First-principles data

Calculations on tetragonal silicon disulfide with r2SCAN+D3(BJ) (remark: doubtful: it includes the strain energy of another functional's geometry) yield a relative energy vs. the Ibam polymorph of 0.270 meV/atom.